First-principles data

1. Mg2STe (space group I-42d), (110) surface, 6.4 Å film: HISS VBM depth below vacuum 6.44 eV
2. (110)-oriented tetragonal Ru<sub>4</sub>Ir<sub>5</sub> surface (space group I4/mmm), film thickness 11.4 Å: r2SCAN+SOC WF 5.27 eV
3. triclinic BiTe<sub>2</sub>Br<sub>4</sub> (space group P-1): HSE06+D3 calculated direct gap E<sub>g</sub>,dir 1.613 eV
4. Hf3AlN (space group Cmcm), B substituting for N, 1 in 6: GAM (remark: doubtful: it includes the strain energy of another functional's geometry) substitution energy E<sub>sub</sub> 1.86 eV
5. (100)-oriented tetragonal RaAgPoF surface (space group P4/nmm), film thickness 4.7 Å: N12 conduction band minimum below the vacuum level 2.66 eV
6. Ba<sub>2</sub>YS<sub>3</sub>, (10-10) thin film, thickness: approx. 14 Å, indexing: ordered cell: DFT-PBEsol near-Fermi-level density of states (DOS, window half-width ≈ 0.2 eV) 0.324 states/eV per atom
7. monoclinic Sr<sub>2</sub>SiGeF<sub>2</sub> (space group Cm): hybrid DFT (HSE06) calculated bandgap energy 1.19 eV
8. HfTiSi (space group Pnma), (010) surface, 3.6 Å film: hybrid DFT (HSE06) WF 3.45 eV
9. tetragonal Hf<sub>2</sub>TaIr (space group P4/mmm): DFT (r2SCAN) near-Fermi-level density of states (DOS, window half-width ≈ 0.4 eV) 0.789 states/eV per atom
10. pyrite-type RuO<sub>2</sub>: WC near-Fermi-level density of states (DOS, window half-width ≈ 0.4 eV) 0.553 states/eV per atom
11. tetragonal Cs<sub>2</sub>NiH<sub>4</sub> (space group I4/mmm): DFT-PBEsol conduction-band effective mass 0.55 m0
12. YSbO3 (space group R3m): DFT (r2SCAN) crystal density 4.848 g/cm³, nearest-neighbor distance averaged over all atoms 2.027 Å, lattice parameter a 6.221 Å, unit cell dimension c 7.931 Å, mean interatomic distance between antimony and its 6 nearest neighbouring atoms 2.643 Å
13. Hf2WSi2 (space group P4/mbm): SevenNet-l3i5 (machine-learned potential) ΔE<sub>f</sub> -0.70 eV per atom
14. trigonal CsCu<sub>3</sub>S<sub>2</sub> (space group P-3m1), Cl<sub>S</sub>, on 1 of 12 sublattice sites: r2SCAN+D3(BJ) calculated largest gap near E<sub>F</sub> 0.796 eV, calculated E<sub>gap</sub> (HOMO-LUMO) 0.413 eV
15. monoclinic Be<sub>2</sub>La<sub>2</sub>O<sub>5</sub> (space group C2/c), P<sub>O</sub> (site 3 of 4), on 1 of 20 sublattice sites: DD-r2SCANH (remark: doubtful) calculated largest gap near E<sub>F</sub> 2.713 eV
16. Ta3Ir5 (space group Cmmm), Ni substituting for Ir (site 1 of 3), 1 in 20: DFT-PBEsol substitution energy E<sub>sub</sub> 0.65 eV
17. Os2AlInO8 (space group P-1): DFT (LDA) near-Fermi-level density of states (DOS, window half-width ≈ 0.4 eV) 0.569 states/eV per atom, spin polarisation near the Fermi level -3.47 %, maximum local spin moment 0.404 Bohr magnetons
18. columbite TiO<sub>2</sub>, Co<sub>Ti</sub>, on 1 of 8 sublattice sites: DFT (r2SCAN) substitution energy E<sub>sub</sub> 7.99 eV
19. (001)-oriented monoclinic SrOsO<sub>3</sub> surface (space group C2/m), film thickness 16.4 Å: DFT (LDA) (remark: doubtful: it includes the strain energy of another functional's geometry) surface energy 1.23 J m⁻²
20. pilsenite (Bi<sub>4</sub>Te<sub>3</sub>), Ge<sub>Bi</sub> (6-fold site), on 1 of 16 sublattice sites: DFT-PBEsol substitution energy E<sub>sub</sub> 0.37 eV
21. trigonal Ti<sub>3</sub>InAl<sub>4</sub>N<sub>8</sub> (space group P3m1): PET-OMat-S (machine-learned potential) cell volume per atom 11.9 A^3/atom
22. (10-10)-oriented rhombohedral Pt<sub>3</sub>Cu surface (space group R-3m), film thickness 3.9 Å: DFT-PBEsol surface energy 2.08 J m⁻²
23. (10-10)-oriented hexagonal MnCuGa surface (space group P-62m), film thickness 20.1 Å: vdW-DF-cx WF 4.29 eV
24. orthorhombic In<sub>4</sub>Al<sub>2</sub>B<sub>2</sub>Sb<sub>7</sub>As (space group Imm2): MACE-MPA-0 (machine-learned potential) ΔE<sub>f</sub> 0.13 eV per atom